| crystal | space group | functional | K_0 [GPa] |
|---|---|---|---|
| K2B2S7 | C2/c | r²SCAN | 20 |
| MgMoO4 | C2/c | r2SCAN+rVV10 | 63 |
| FeAsO | P2_1/c | r²SCAN | 100 |
| EuZn2P2 | P-3m1 | r²SCAN | 72 |